Simulation summary

Task: estimate the r²SCAN+D3(BJ) result for the (001) surface of Ca2CdO3 (Immm) (20.0 Å film).
Answer: ionization potential 3.49 eV